Pb3HgTe4 (P4/mmm), 6 GPa / r2SCAN (remark: doubtful: two programs disagree under PBEsol) / index of refraction at 589 nm 4.665
Mg3IrO6 (R-3) / r2SCAN / index of refraction at 589 nm 1.653 / index of refraction at 193 nm 2.062
Ti2Ru2In (P4/mbm) / r2SCAN (remark: doubtful: two programs disagree under PBEsol) / index of refraction at 589 nm 3.496
TaMoN (P4/nmm) / PBEsol / index of refraction at 589 nm 3.529 / index of refraction at 193 nm 1.458
Ga4SbBi3 (P-43m) / r2SCAN (remark: doubtful) / index of refraction at 589 nm 3.470
InB2 (P6/mmm) / PBEsol (remark: doubtful) / index of refraction at 589 nm 0.524
Cu10AlIn (P-62m) / SCAN+rVV10 (remark: doubtful) / index of refraction at 589 nm 1.045
TaAu2Pd (Pmmn) / PBEsol (remark: doubtful: two programs disagree under PBEsol) / index of refraction at 589 nm 4.062
ferberite (FeWO4) (P2/c), (001) biaxial strain, ε = +2.25% / PBEsol / index of refraction at 589 nm 3.036 / index of refraction at 193 nm 1.695; vs expt.: unstrained FeWO4 (ferberite, P2/c): refractive index = 2.4 (at 671 nm)
PbGe2Si5 (Pmm2), 8 GPa / TASK (remark: doubtful) / index of refraction at 589 nm 3.982 / extinction coefficient at 589 nm 0.193
IrRh2Pt12 (I4/m), 20 GPa / OFR2 (remark: doubtful) / index of refraction at 589 nm 2.093
HfTiFe3As2 (R3m) / PBEsol (remark: doubtful: two programs disagree under PBEsol) / index of refraction at 589 nm 4.493 / extinction coefficient at 589 nm 2.894 / extinction coefficient at 193 nm 2.449
Nb4W5Ta (P4/mmm) / PBEsol (remark: doubtful: two programs disagree under PBEsol) / index of refraction at 589 nm 3.034 / extinction coefficient at 589 nm 3.312
ZrTaNb (P3m1), (0001) biaxial strain, ε = -3.6% / r2SCAN (remark: doubtful: two programs disagree under PBEsol) / index of refraction at 589 nm 2.272
TaCrIr6 (P4/mmm) / r2SCAN (remark: doubtful) / index of refraction at 589 nm 4.763
Rb2In2PbSn (P4mm) / LDA / index of refraction at 589 nm 3.595 / index of refraction at 193 nm 0.389 / extinction coefficient at 193 nm 1.264
γ-GeTe (Pnma), 4 GPa / rev-vdW-DF2 (remark: doubtful) / index of refraction at 589 nm 2.733 / extinction coefficient at 589 nm 6.686; vs expt.: GeTe (distorted rock-salt, R3m) at ambient pressure: refractive index = 6 (electronic part, low-frequency (long-wavelength) limit)
Nb5Mo3 (P4/mmm), 20 GPa / PBEsol (remark: doubtful: two programs disagree under PBEsol) / index of refraction at 589 nm 3.244 / extinction coefficient at 589 nm 3.765
Mg2AgO6Br (R3) / PBEsol (remark: doubtful: two programs disagree under PBEsol) / index of refraction at 589 nm 2.714
B2 TiIr, 12 GPa / PBEsol (remark: doubtful: two programs disagree under PBEsol) / index of refraction at 589 nm 3.286 / extinction coefficient at 193 nm 2.486
V6GePb (Pm-3), at 6 GPa / PBEsol (remark: doubtful: two programs disagree under PBEsol) / index of refraction at 589 nm 3.099 / extinction coefficient at 589 nm 3.163
Pd4CuAgSn2 (P4/nmm) / TASK / index of refraction at 589 nm 1.040 / index of refraction at 193 nm 1.720 / extinction coefficient at 193 nm 1.602
Hf2RhHg3 (P4mm) / PBEsol (remark: doubtful: two programs disagree under PBEsol) / index of refraction at 589 nm 3.315 / extinction coefficient at 193 nm 1.964
W5Mo7 (P2/m), +1% biaxial strain in the (001) plane / r2SCAN (remark: doubtful) / index of refraction at 589 nm 3.840
GeSe (I4/mmm) / r2SCAN (remark: doubtful) / index of refraction at 589 nm 5.957; vs expt.: GeSe (Pnma): refractive index = 4.25 (at 589 nm)
Zr4NiIn (P4/mcc), 6 GPa / r2SCAN (remark: doubtful) / index of refraction at 589 nm 2.507
CsCl-type ScRh / r2SCAN (remark: doubtful: two programs disagree under PBEsol) / index of refraction at 589 nm 1.661 / extinction coefficient at 193 nm 2.748
MgCu3 (Pmmn) / TM (remark: doubtful) / index of refraction at 589 nm 0.916
MnCo2Ga3 (P4/mmm) / PBEsol (remark: doubtful) / index of refraction at 589 nm 2.626 / extinction coefficient at 589 nm 2.765
Pd5PbSb (P4/mmm) / TM (remark: doubtful) / index of refraction at 589 nm 2.307
In4Al2Sb3As3 (P-4m2), +2.4% biaxial strain in the (001) plane / r2SCAN (remark: doubtful) / index of refraction at 589 nm 3.869 / extinction coefficient at 589 nm 1.010
ScPtNS (P4/mmm) / revTPSS / index of refraction at 589 nm 1.840 / index of refraction at 193 nm 1.925 / extinction coefficient at 193 nm 1.688